When a Ga atom (neighbours O at 1.83, 1.83 and 1.86 Å; nearest metal Ga at 2.83 Å; 4.89 Å from the defect) with the most spin in its sphere at an O vacancy holding one H (charge 0; as H on metal; the missing O was bonded to 2 Ga and 1 Zn; nearest metals Zn at 1.9 Å, Ga at 1.9 Å, Ga at 2.3 Å, Zn at 3.3 Å and Ga at 3.3 Å) in amorphous Ga-Zn oxide (Ga:Zn = 1:1) is calculated with r2SCAN meta-GGA (remark: a learned potential made the glass; this form is never the stable one in HSE06), the site-projected s spin magnetisation (PAW sphere) is 0.054 electrons, the p-orbital spin population in the atom's PAW sphere is 0.091 electrons and the atomic d spin population ρd within the PAW radius is 0.012 electrons.
We ran LAK on r2SCAN geometries on an H atom (neighbours Zn at 1.79 Å (which has 4 O), Zn at 1.97 Å (4 O), In at 2.30 Å (5 O); nearest O at 2.30 and 2.36 Å) at interstitial H (charge 0; as H on metal; nearest metals Zn at 1.8 Å, Zn at 2.0 Å, In at 2.3 Å, Ga at 2.7 Å and Ga at 3.1 Å) in amorphous InGaZnO4 (cooled at 270 K/ps) (remark: a learned potential made the glass; this form is never the stable one in HSE06) and found that its site-projected s spin magnetisation (PAW sphere) is 0.188 electrons.
When a Ga atom (neighbours O at 1.81, 1.82, 1.89 and 1.93 Å; nearest metal Ga at 2.98 Å; 4.7 Å from the defect) at an O vacancy (charge +1; the missing O was bonded to 2 Ga and 1 Zn; nearest metals Ga at 1.8 Å, Ga at 1.9 Å, Zn at 2.7 Å, Ga at 3.5 Å and Zn at 3.6 Å) in amorphous In-Ga-Zn oxide (In:Ga:Zn = 1:3:2) is calculated with LAK on r2SCAN geometries (remark: a learned potential made the glass; this form is never the stable one in HSE06), the site-projected s spin magnetisation (PAW sphere) is 0.001 electrons, the p-orbital spin population in the atom's PAW sphere is 0.002 electrons and the atomic d spin population ρd within the PAW radius is 0.001 electrons.
We ran r2SCAN meta-GGA on an In atom (neighbours O at 2.14, 2.15, 2.16, 2.18, 2.39 and 2.46 Å; H at 2.13 Å; nearest metal Zn at 2.99 Å; 2.13 Å from the defect) at interstitial H (charge 0; as H on metal; nearest metals Zn at 1.7 Å, Zn at 1.9 Å, In at 2.1 Å, In at 2.7 Å and Zn at 3.1 Å) in amorphous In-Zn oxide (In:Zn = 1:3) (remark: a learned potential made the glass; the structure isn't a minimum in HSE06; this form is never the stable one in HSE06) and found that its site-projected s spin magnetisation (PAW sphere) is -0.004 electrons, its p-orbital spin population in the atom's PAW sphere is 0.003 electrons and its atomic d spin population ρd within the PAW radius is 0.008 electrons.
When an In atom (neighbours O at 2.08, 2.09, 2.23, 2.28, 2.30 and 2.38 Å; nearest metal In at 3.03 Å; 4.56 Å from the defect) at an O vacancy (charge +1; the missing O was bonded to 2 In and 1 Ga; nearest metals Ga at 1.9 Å, In at 2.7 Å, Ga at 3.0 Å, Ga at 3.2 Å and In at 3.2 Å) in a-In-Ga-O (cation ratio In:Ga = 1:2) is calculated with HSE06 on r2SCAN geometries (remark: a learned potential made the glass; it may ionize in a larger cell; this form is never the stable one in HSE06), the site-projected s spin magnetisation (PAW sphere) is 0.003 electrons, the p-orbital spin population in the atom's PAW sphere is 0.000 electrons and the atomic d spin population ρd within the PAW radius is 0.000 electrons.
We ran r2SCAN meta-GGA on an O atom (neighbours Ga at 1.92 Å (which has 4 O), Zn at 1.96 Å (4 O), In at 2.09 Å (5 O); 1.95 Å from the defect) at an O vacancy (charge +1; the missing O was bonded to 1 In, 2 Ga and 1 Zn; nearest metals Ga at 1.7 Å, Zn at 1.9 Å, In at 2.5 Å, Ga at 2.7 Å and Ga at 3.0 Å) in amorphous In-Ga-Zn oxide (In:Ga:Zn = 1:3:6) (remark: a learned potential made the glass; it may ionize in a larger cell; this form is never the stable one in HSE06) and found that its site-projected s spin magnetisation (PAW sphere) is 0.011 electrons and its p-orbital spin population in the atom's PAW sphere is 0.031 electrons.
When an H atom (neighbours Ga at 1.66 Å (which has 3 O), Zn at 1.83 Å (3 O), In at 2.20 Å (5 O); nearest O at 2.65 and 2.66 Å) at an O vacancy holding one H (charge 0; as H on metal; the missing O was bonded to 1 In, 1 Ga and 2 Zn; nearest metals Zn at 1.9 Å, Ga at 2.0 Å, In at 2.1 Å, Zn at 2.3 Å and Zn at 3.4 Å) in a-In–Ga–Zn–O with cation ratio In:Ga:Zn = 1:1:2 is calculated with r2SCAN meta-GGA (remark: a learned potential made the glass; it may ionize in a larger cell; this form is never the stable one in HSE06), the site-projected s spin magnetisation (PAW sphere) is 0.002 electrons.
We ran LAK on r2SCAN geometries on a Ga atom (neighbours O at 1.93, 1.98, 2.02 and 2.03 Å; nearest metal Ga at 2.72 Å; 1.66 Å from the defect) with the most spin in its sphere at an O vacancy (charge +1; the missing O was bonded to 3 Ga; nearest metals Ga at 1.7 Å, Ga at 1.7 Å, Ga at 2.5 Å, Ga at 3.1 Å and Ga at 3.1 Å) in amorphous Ga2O3 (remark: a learned potential made the glass; this form is never the stable one in HSE06) and found that its site-projected s spin magnetisation (PAW sphere) is 0.107 electrons, its p-orbital spin population in the atom's PAW sphere is 0.079 electrons and its atomic d spin population ρd within the PAW radius is 0.011 electrons.